## amorphous Cu50Zr50 with one Zr atom replaced by Nb, mean over sites
PBEsol on r2SCAN geometries results
remark: the same calculation in r2SCAN missed its lab check; a learned potential made the glass; only 1 site gave a value; sites were chosen for an easy hop of the host's atom
vacancy-mechanism activation energy referenced to Zr self-diffusion, ΔEm − Eb with Eb positive for attraction: 0.58 eV

## amorphous Ni50Zr50 with one Zr atom replaced by Sn, mean over sites
RPBE on r2SCAN geometries results
remark: the same calculation in r2SCAN missed its lab check; a learned potential made the glass; only 2 sites gave a value; sites were chosen for an easy hop of the host's atom
vacancy-mechanism activation energy referenced to Zr self-diffusion, ΔEm − Eb with Eb positive for attraction: 0.06 eV

## amorphous Ni50Zr50 with one Zr atom replaced by In, mean over sites
RPBE on r2SCAN geometries results
remark: the same calculation in r2SCAN missed its lab check; a learned potential made the glass; only 2 sites gave a value; sites were chosen for an easy hop of the host's atom
vacancy-mechanism activation energy referenced to Zr self-diffusion, ΔEm − Eb with Eb positive for attraction: 0.02 eV